Simulation summary

Ta₃SCl₇ (Cm) was studied in r²SCAN+rVV10, where its shortest Ta–S bond length equals 2.39 Å and its shortest Ta–Cl bond length equals 2.40 Å.